Formula; Space group; Case; Method; Result
RbInTe2; I4/mcm; -; r2SCAN with independent particles and HSE06's gap; "difference in optical absorption threshold between polarizations 0.13 eV; IPA optical dielectric constant 6.78; photovoltaic efficiency limit for an absorber thickness of 500 nm 6.3 %; optical absorption coefficient α at 589 nm 0.00 per μm"
monoclinic CuCdAlTe3; Cc, no. 9; -; r2SCAN with independent particles and HSE06's gap; "difference in optical absorption threshold between polarizations 0.18 eV; IPA optical dielectric constant 7.76; photovoltaic efficiency limit for an absorber thickness of 500 nm 23.9 %; optical absorption coefficient α at 589 nm 2.87 per μm"
monoclinic Ag2SiS3; P21/c, no. 14; -; r2SCAN+rVV10 with independent particles and HSE06's gap; "difference in optical absorption threshold between polarizations 0.18 eV; IPA optical dielectric constant 5.87; photovoltaic efficiency limit for an absorber thickness of 500 nm 4.8 %; optical absorption coefficient α at 589 nm 0.00 per μm"
Ca5Ga2As6; Pbam; -; r2SCAN with independent particles and HSE06's gap; "difference in optical absorption threshold between polarizations 0.09 eV; IPA optical dielectric constant 10.21; photovoltaic efficiency limit for an absorber thickness of 500 nm 14.7 %; optical absorption coefficient α at 589 nm 9.31 per μm"
orthorhombic Ba2WO5; Pnma, no. 62; gap: HSE06, wavelength: 589, thickness: 500; r2SCAN with independent particles and HSE06's gap; "difference in optical absorption threshold between polarizations 0.08 eV; optical absorption coefficient α at 589 nm 0.00 per μm; photovoltaic efficiency limit for an absorber thickness of 500 nm 0.0 %; IPA optical dielectric constant 4.28; Abbe's number 29.4"
trigonal Ba5Nb4O15; P-3m1, no. 164; gap: own, wavelength: 589, thickness: 500; r2SCAN with independent particles and r2SCANh's gap; "difference in optical absorption threshold between polarizations 0.09 eV; optical absorption coefficient α at 589 nm 0.00 per μm; photovoltaic efficiency limit for an absorber thickness of 500 nm 0.0 %; IPA optical dielectric constant 4.58; Abbe's number 26.6"
monoclinic AgNpSe2; P21/c, no. 14; -; r2SCAN with independent particles and HSE06's gap; "difference in optical absorption threshold between polarizations 0.20 eV; IPA optical dielectric constant 8.72; photovoltaic efficiency limit for an absorber thickness of 30 nm 9.3 %; optical absorption coefficient α at 589 nm 7.68 per μm"
chalcopyrite LiInTe2; -; -; r2SCAN with independent particles and HSE06's gap; "difference in optical absorption threshold between polarizations 0.07 eV; IPA optical dielectric constant 6.47"